{"compound": "cubic diamond (C)", "system": "(Sn_C–Hᵢ) defect complex, charge +1, nearly C3v symmetry, local vibrational mode: the highest of 2, mainly a stretch of C-H", "method": "DFT-r2SCAN", "single-mode anharmonic fundamental ν_01 [cm-1]": 3082, "anharmonic wavenumber of the first overtone [cm-1]": 5890, "anharmonic fundamental ν_01 after H → D isotopic substitution [cm-1]": 2311, "hydrogen-to-deuterium ratio of anharmonic vibrational wavenumbers": 1.334, "relative frequency shift due to anharmonicity Δν_anh/ν_harm [%]": -7.3}